First-principles data

freestanding (-111)-oriented monoclinic Hf0.5Zr0.5O2 (P21/c) thin film with a thickness of 6 cation layers, Lu-doped on Hf sites, 2 Lu and 1 O vacancy per 44 Å² cell, Hf and Zr alternating by plane, bare, dopants in the second cation layer
functional: r2SCAN+rVV10
remark: not checked against measurements; includes a move of the O vacancy to the surface
mean effective coordination number of Lu: 6.65
mean bond length of Lu: 2.226 Å
mean Bader charge of Lu: 2.12 e
shortest distance from Lu to Lu: 3.39 Å
shortest distance from Lu to O vacancy: 4.66 Å
mean change in the bond vectors far from the dopants: 0.06 Å

freestanding (001)-oriented monoclinic ZrO2 (P21/c) thin film with a thickness of 6 cation layers, 2 Lu_Zr and 1 V_O in a bare 2×1 cell of 54 Å², dopants in the first subsurface cation layer
functional: r2SCAN+rVV10
remark: not checked against measurements; includes a move of the O vacancy to the surface
mean effective coordination number of Lu: 6.4
mean bond length of Lu: 2.224 Å
mean Bader charge of Lu: 2.12 e
shortest distance from Lu to Lu: 5.06 Å
shortest distance from Lu to O vacancy: 4.17 Å
mean change in the bond vectors far from the dopants: 0.02 Å